Q: What does GGA-PBEsol give for PbSiGe2 [No. 25] (on the lattice of SnSiGe2)?
A: The density of states within about 0.2 eV of the Fermi level is 0.067 states/eV per atom.

Q: What does GGA-PBEsol give for PdNi2Sn4 [No. 166] (at 8 GPa)?
A: The density of states within about 0.2 eV of the Fermi level is 0.315 states/eV per atom.

Task: estimate the HSE result for Zr3In [No. 194] (on the lattice of Ti3In).
Answer: density of states within about 0.2 eV of the Fermi level 0.519 states/eV per atom

Q: What does LDA give for Mn2Ge [No. 194]?
A: The density of states within about 0.2 eV of the Fermi level is 1.028 states/eV per atom, the spin polarisation near the Fermi level is -27.34 % and the largest spin moment on one atom is 2.608 μB.

Task: estimate the GGA-PBEsol result for Sc2CuSn [No. 216].
Answer: density of states within about 0.2 eV of the Fermi level 1.874 states/eV per atom and mean Fermi velocity 1.505 10⁵ m/s

Task: estimate the LDA result for bcc Ru.
Answer: density of states within about 0.2 eV of the Fermi level 1.874 states/eV per atom, mean Fermi velocity 3.797 10⁵ m/s and energy relative to the hcp structure 686.8 meV/atom

Q: What does BEEF-vdW give for PdPtSi2 [No. 26]?
A: The density of states within about 0.2 eV of the Fermi level is 0.291 states/eV per atom.

Q: What does GGA-PBEsol give for Ta2NbB6 [No. 191]?
A: The density of states within about 0.2 eV of the Fermi level is 0.316 states/eV per atom, the shear modulus (Hill average) is 218.6 GPa, the Young's modulus (Hill average) is 532.2 GPa, the elastic constant C11 is 626.3 GPa, the elastic constant C12 is 134.3 GPa and the elastic constant C13 is 208.7 GPa.

Task: estimate the LAK result for Mg3ZnCd [No. 44].
Answer: density of states within about 0.2 eV of the Fermi level 0.271 states/eV per atom

Task: estimate the r²SCAN result for Ge2Sn4SiC [No. 38] (-0.8% uniaxial strain along [100]).
Answer: density of states within about 0.2 eV of the Fermi level 0.147 states/eV per atom, energy relative to the unstrained cell 0.492 meV/atom and uniaxial stress, positive in tension -0.665 GPa

Task: estimate the r²SCAN+D3(BJ) result for LiS8 [P-1] (at 1.5 GPa).
Answer: density of states within about 0.2 eV of the Fermi level 0.241 states/eV per atom

Task: estimate the LDA result for HfZrMoRh [No. 99].
Answer: density of states within about 0.2 eV of the Fermi level 0.817 states/eV per atom and mean Fermi velocity 3.389 10⁵ m/s